Q: What does DFT-r2SCAN give for a Ti$_2$ScN$_2$(010) slab (Immm, #71) (6.2 Å slab)?
A: The density of states within about 0.2 eV of the Fermi level is 0.559 states/eV per atom.

Q: What does DFT-r2SCAN give for an AlAgYCa(110) slab (F$\bar{4}$3m, #216) (5.1 Å slab)?
A: The density of states within about 0.2 eV of the Fermi level is 0.828 states/eV per atom.

Q: What does vdW-DF2 give for an Al$_5$AuPtSr(100) slab (Imm2, #44) (4.1 Å slab) (remark: doubtful)?
A: The density of states within about 0.2 eV of the Fermi level is 0.658 states/eV per atom.

Q: What does DFT-PBEsol give for a Co$_2$Rh$_3$Ru$_3$(11$\bar{2}$0) slab (R$\bar{3}$m, #166) (4.0 Å slab)?
A: The density of states within about 0.2 eV of the Fermi level is 1.634 states/eV per atom, the spin polarisation near the Fermi level is -10.20 % and the largest spin moment on one atom is 1.791 μB.

Q: What does DFT-r2SCAN give for a SnScY(001) slab (P4/nmm, #129) (8.1 Å slab)?
A: The density of states within about 0.2 eV of the Fermi level is 0.375 states/eV per atom.

Task: estimate the HISS result for NiLaGe (P6$_3$/mmc, #194).
Answer: density of states within about 0.2 eV of the Fermi level 0.524 states/eV per atom

Task: estimate the AM05 result for a ZnRhSr(100) slab (P4/nmm, #129) (4.5 Å slab) (remark: doubtful).
Answer: density of states within about 0.2 eV of the Fermi level 0.579 states/eV per atom

Q: What does DFT-PBEsol give for a Pd$_2$GeSi(110) slab (P4mm, #99) (19.3 Å slab)?
A: The density of states within about 0.2 eV of the Fermi level is 0.240 states/eV per atom.

Q: What does DFT-PBEsol give for the (100) surface of ZrNb2VN4 (Imm2) (5.9 Å film)?
A: The density of states within about 0.2 eV of the Fermi level is 0.739 states/eV per atom.

Q: What does SG4 give for a (101)-oriented slab of CoNb$_2$ (around 10 Å in thickness)?
A: The density of states within about 0.2 eV of the Fermi level is 1.153 states/eV per atom.

Task: estimate the DFT-r2SCAN result for the (110) surface of SrLa2 (I4/mmm) (10.6 Å film).
Answer: density of states within about 0.2 eV of the Fermi level 1.504 states/eV per atom

Q: What does BEEF-vdW give for a hexagonal Laves phase V$_2$Ta(10$\bar{1}$0) slab (13.1 Å slab)?
A: The density of states within about 0.2 eV of the Fermi level is 1.054 states/eV per atom.